Simulation summary

rev-vdW-DF2 predicts that Mo3 Re1 S5 Se2 Te1 (space group Pm) has an average nearest-neighbor distance around Se (CN = 3) of 2.535 angstrom and an average nearest-neighbor distance around Te (CN = 3) of 2.718 angstrom.
PBE+D3(BJ) gives S2 Se5 Sn4 Te1 (space group Pm) an average nearest-neighbor distance around Se (CN = 3) of 2.728 angstrom and an average nearest-neighbor distance around Te (CN = 3) of 2.915 angstrom.